Calculated properties

[r2SCAN] iridium in Fm-3m, cubic, unsupported (111) film with a thickness of 2.22 nm, made, 10 ML thick: separation of atomic planes 1 and 2 from the top after relaxation = 2.173 Å, separation of atomic planes 2 and 3 from the top after relaxation = 2.212 Å, separation of atomic planes 3 and 4 from the top after relaxation = 2.233 Å